DFT results

Task: estimate the r²SCAN result for YLaNa$_2$F$_8$ (I$\bar{4}$m2, No. 119).
Answer: electrons per atom (filled shells, F 2p) 5.6 and band centre from the valence band top (filled shells, F 2p) -1.25 eV

Task: estimate the r²SCAN+rVV10 result for Sn$_4$AuAs$_2$ (P$\bar{1}$, No. 2).
Answer: volume 25.3 Å³/atom